Within LAK, substitutional La_Hf in the a-HfO2-based stack between TiN(001) electrodes, O excess 5.2 nm⁻² (interface #1, 2.9 Å from the electrode's outermost atomic layer, first shell of 1 N and 7 O, 8.6×10¹³/cm²) (remark: one site in one model; includes a wider rearrangement of the stack; only its sign was checked against measurements) is found to have an electron Schottky barrier shift (positive if the effective work function rises) of -0.15 eV.
Within HSE06 hybrid DFT, interstitial O in a heterostructure of amorphous ZrO2 between TiN(001) electrodes (interface 1, 3.2 Å on the electrode side, density per area 8.6×10¹³ cm⁻²) (remark: one site in one model; the oxide holds a little charge at the Fermi level; only its sign was checked against measurements) is found to have an electron Schottky barrier shift (positive if the effective work function rises) of -0.07 eV.